Simulation summary

Within optB88-vdW//rev-vdW-DF2, the reaction RuCl4* + H* → RuCl3* + HCl* on Ru/Si-terminated CsCl-type RuSi(110) precovered with 12.3 H per nm² (0.97 nm² cell) (remark: the same calculation in rev-vdW-DF2 missed its lab check on clean surfaces' barriers; the clean surface's value is doubtful) is found to have a change in transition-state energy from the clean surface, with both energies relative to the gas of 2.02 eV.
Within r2SCAN+rVV10//rev-vdW-DF2, the reaction Co(CO)₃(NO)* → Co(CO)₃* + NO* on Al/Co-terminated CoAl(110) precovered with 3.3 C₂H₅ per nm² (0.91 nm² cell) (remark: the same calculation in rev-vdW-DF2 missed its lab check on clean surfaces' barriers; the barrier may be too high, as the path starts above the reactants' lowest state; the energy of spin polarization is rev-vdW-DF2's; the program warned about an electronic state; the slab's lower magnetic state isn't used; the clean surface's value is doubtful) is found to have a change in transition-state energy from the clean surface, with both energies relative to the gas of 0.55 eV.
RhH(PF₃)₄(ads) → RhH(PF₃)₃(ads) + PF₃(ads) on H-covered Rh(111), initial H coverage 7.6 atoms nm⁻² (1.57 nm² cell) was studied in rev-vdW-DF2 (remark: this method missed its lab check on clean surfaces' barriers; it binds differently on the clean surface; the clean surface's value is doubtful), where its change in transition-state energy from the clean surface, with both energies relative to the gas equals -0.26 eV.
Within optB88-vdW//rev-vdW-DF2, the reaction Mo(CH2CHCH2)Cp(CO)2* → Mo(CH2CCH2)Cp(CO)2* + H* on Mo(321) precovered with 1.8 (Cp) per nm² (1.67 nm² cell) (remark: the same calculation in rev-vdW-DF2 missed its lab check on clean surfaces' barriers; the clean surface was searched harder than the layer; it binds differently on the clean surface) is found to have a change in transition-state energy from the clean surface, with both energies relative to the gas of 1.04 eV.
the surface step AlH(CH₃)₂(ads) → AlH(CH₃)(ads) + CH₃(ads) on Al/Ir-terminated IrAl(110) with a preadsorbed CH₃ coverage of 7.8 nm⁻² (1.02 nm² cell) was studied in rev-vdW-DF2 (remark: this method missed its lab check on clean surfaces' barriers; the saddle has no imaginary mode on a rigid slab; the surface itself rearranges; the layer rearranges into a higher form than its reference, and a lower one may exist; the clean surface was searched harder than the layer; it binds differently on the clean surface), where its change in transition-state energy from the clean surface, with both energies relative to the gas equals 3.65 eV.
SiH₃CH₃* scission to SiH₂CH₃* + H* on Si-terminated RhSi (011) (MnP structure type, axis convention b < a < c) precovered by 20.2 Rh nm⁻² (1.58 nm² cell) was studied in r2SCAN+rVV10//rev-vdW-DF2 (remark: the same calculation in rev-vdW-DF2 missed its lab check on clean surfaces' barriers; the saddle has no imaginary mode on a rigid slab; the saddle is mainly another motion than the bond's breaking; further bonds break past the saddle; it binds differently on the clean surface), where its change in transition-state energy from the clean surface, with both energies relative to the gas equals -0.96 eV.
the reaction SiH3N(CH3)2* → N(CH3)2* + SiH3* on Si-terminated PtSi(011) (axes b < a < c) precovered with 3.8 CH2CHCH2 per nm² (1.58 nm² cell) was studied in optB88-vdW//rev-vdW-DF2 (remark: the same calculation in rev-vdW-DF2 missed its lab check on clean surfaces' barriers; it binds differently on the clean surface), where its change in transition-state energy from the clean surface, with both energies relative to the gas equals 0.63 eV.
Within optB88-vdW//rev-vdW-DF2, the reaction Ni(tmeda)Cl2* → Ni(CH3N(CH2)CH2CH2N(CH3)CH3)Cl2* + H* on Ni/Si-terminated NiSi(111) precovered with 5.2 Cl per nm² (1.54 nm² cell, tmeda: tetramethylethylenediamine) (remark: the same calculation in rev-vdW-DF2 missed its lab check on clean surfaces' barriers; the layer rearranges into a higher form than its reference, and a lower one may exist; the search may have missed a lower arrangement of the layer; it binds differently on the clean surface) is found to have a change in transition-state energy from the clean surface, with both energies relative to the gas of 1.22 eV.
Within optB88-vdW//rev-vdW-DF2, the reaction CH3OH* → CH2OH* + H* on Ir(211) precovered with 1.6 (EtCp) per nm² (1.82 nm² cell) (remark: the same calculation in rev-vdW-DF2 missed its lab check on clean surfaces' barriers; the barrier may be too high, as the path starts above the reactants' lowest state; the clean surface's cell may differ in width) is found to have a change in transition-state energy from the clean surface, with both energies relative to the gas of 0.13 eV.
the reaction Si₂H₆* + Cl* → SiH₃SiH₂* + HCl* on Si-terminated tetragonal WSi₂(112) precovered with 8.0 Cl per nm² (1.24 nm² cell) was studied in RPBE//rev-vdW-DF2 (remark: the layer has a lower arrangement that the search missed; the barrier may be too high, as the path starts above the reactants' lowest state; the surface itself rearranges; the layer rearranges into a higher form than its reference, and a lower one may exist; may include a further rebuilding of the surface), where its change in transition-state energy from the clean surface, with both energies relative to the gas equals 2.55 eV.
Within RPBE//rev-vdW-DF2, the reaction Ni(CH2CHCH2)(Cp)* → Ni(CH2CHCH2)* + (Cp)* on Si-terminated NiSi2(111) precovered with 15.6 Ni per nm² (1.15 nm² cell) (remark: close to its periodic image, so may depend on the cell's size; it binds differently on the clean surface; the clean surface's value is doubtful; the top lies below the separated reactants or products) is found to have a change in transition-state energy from the clean surface, with both energies relative to the gas of -0.39 eV.
Within r2SCAN+rVV10//rev-vdW-DF2, the reaction CH3CH(CH3)OH* → CH3CH(CH3)O* + H* on Ru(0001) precovered with 1.3 dmpd per nm² (1.59 nm² cell, dmpd: 2,4-dimethylpentadienyl) (remark: the same calculation in rev-vdW-DF2 missed its lab check on clean surfaces' barriers; the clean surface's cell may differ in width) is found to have a change in transition-state energy from the clean surface, with both energies relative to the gas of 0.03 eV.
the Mo₃Si(110) surface reaction SiH₃N(CH₃)₂* → SiH₂N(CH₃)₂* + H* (Si-terminated slab, 8.9 at./nm² of preadsorbed Si) (1.35 nm² cell) was studied in optB88-vdW//rev-vdW-DF2 (remark: the same calculation in rev-vdW-DF2 missed its lab check on clean surfaces' barriers; it binds differently on the clean surface), where its change in transition-state energy from the clean surface, with both energies relative to the gas equals 1.57 eV.
Within r2SCAN+rVV10//rev-vdW-DF2, the dissociation of adsorbed SiHCl₃ into adsorbed SiHCl₂ and Cl on O-covered, Si-terminated tetragonal MoSi₂(112) (12.1 O nm⁻²) (1.24 nm² cell) (remark: the same calculation in rev-vdW-DF2 missed its lab check on clean surfaces' barriers; the layer has a lower arrangement that the search missed; the surface itself rearranges; may include a further rebuilding of the surface; the barrier may be too low, as DFT didn't follow the whole path; it binds differently on the clean surface) is found to have a change in transition-state energy from the clean surface, with both energies relative to the gas of 0.55 eV.
H loss from Si₂H₆* to form SiH₃SiH₂* and H* on the Si-terminated (111) facet of C54-type TiSi₂ already bearing 15.4 F adatoms per nm² (1.36 nm² cell) was studied in optB88-vdW//rev-vdW-DF2 (remark: the same calculation in rev-vdW-DF2 missed its lab check on clean surfaces' barriers; the layer has a lower arrangement that the search missed; the surface itself rearranges; counts from the reactant's rearranged layer; the top may be too high, as its layer is in a higher form than the reactant's; may include a further rebuilding of the surface; it binds differently on the clean surface), where its change in transition-state energy from the clean surface, with both energies relative to the gas equals 1.67 eV.
the reaction SiH3CH3* → CH3* + SiH3* on Si-terminated IrSi(011) (axes b < a < c) precovered with 7.6 Si per nm² (1.57 nm² cell) was studied in rev-vdW-DF2 (remark: this method missed its lab check on clean surfaces' barriers; the surface itself rearranges; it binds differently on the clean surface), where its change in transition-state energy from the clean surface, with both energies relative to the gas equals 0.03 eV.
the reaction Ni(iPr-amd)2* → Ni(CH3CH(CH3)NC(CH3)NC(CH3)CH3)(iPr-amd)* + H* on Al/Ni-terminated NiAl(110) precovered with 0.6 iPr-amd per nm² (1.64 nm² cell, iPr-amd: N,N'-diisopropylacetamidinate) was studied in optB88-vdW//rev-vdW-DF2 (remark: the same calculation in rev-vdW-DF2 missed its lab check on clean surfaces' barriers; the clean surface was searched harder than the layer; it binds differently on the clean surface), where its change in transition-state energy from the clean surface, with both energies relative to the gas equals 0.52 eV.
Within r2SCAN+rVV10//rev-vdW-DF2, the reaction Co(Me-amd)2* → Co(CH3NC(CH2)NCH3)(Me-amd)* + H* on Si-terminated CoSi2(111) precovered with 6.1 Co per nm² (1.49 nm² cell, Me-amd: N,N'-dimethylacetamidinate) (remark: the same calculation in rev-vdW-DF2 missed its lab check on clean surfaces' barriers; may include the slab's own magnetism; the program warned about an electronic state; the clean surface was searched harder than the layer; may be bound too weakly, as this method favours another spin; it binds differently on the clean surface) is found to have a change in transition-state energy from the clean surface, with both energies relative to the gas of 0.38 eV.
the reaction Co(tmeda)Cl2* → Co(tmeda)Cl* + Cl* on Co/Si-terminated CoSi(100) precovered with 14.1 Si per nm² (1.56 nm² cell, tmeda: tetramethylethylenediamine) was studied in optB88-vdW//rev-vdW-DF2 (remark: the same calculation in rev-vdW-DF2 missed its lab check on clean surfaces' barriers; the surface itself rearranges; the clean surface was searched harder than the layer; it binds differently on the clean surface), where its change in transition-state energy from the clean surface, with both energies relative to the gas equals 1.29 eV.
Within RPBE//rev-vdW-DF2, AlH(CH₃)₂* dissociation to Al(CH₃)₂* and H* on the Al/Sc-terminated Al₃Sc(111) surface at a preadsorbed Br coverage of 8.6 nm⁻² (1.16 nm² cell) (remark: the saddle has no imaginary mode on a rigid slab; it binds differently on the clean surface; the top lies below the separated reactants or products) is found to have a change in transition-state energy from the clean surface, with both energies relative to the gas of 1.16 eV.
the reaction NbBr5* + H* → NbBr4* + HBr* on Si-terminated NbSi2(10-12) precovered with 9.8 H per nm² (1.53 nm² cell) was studied in optB88-vdW//rev-vdW-DF2 (remark: the same calculation in rev-vdW-DF2 missed its lab check on clean surfaces' barriers; the barrier may be too high, as the path starts above the reactants' lowest state; the saddle has no imaginary mode on a rigid slab; the layer rearranges into a higher form than its reference, and a lower one may exist; the clean surface's value is doubtful), where its change in transition-state energy from the clean surface, with both energies relative to the gas equals 1.72 eV.
Within optB88-vdW//rev-vdW-DF2, the reaction TaCl5* → TaCl4* + Cl* on Si-terminated TaSi2(10-12) precovered with 13.8 H per nm² (1.53 nm² cell) (remark: the same calculation in rev-vdW-DF2 missed its lab check on clean surfaces' barriers; the surface itself rearranges; it binds differently on the clean surface) is found to have a change in transition-state energy from the clean surface, with both energies relative to the gas of 1.22 eV.
dissociation of adsorbed SiI₃ into SiI₂* and I* on Ni-terminated δ-Ni₂Si(100) (lattice parameters b < a < c) bearing 13.4 Si atoms per nm² (1.05 nm² cell) was studied in optB88-vdW//rev-vdW-DF2 (remark: the same calculation in rev-vdW-DF2 missed its lab check on clean surfaces' barriers; the surface itself rearranges; the clean surface's value is doubtful), where its change in transition-state energy from the clean surface, with both energies relative to the gas equals 1.63 eV.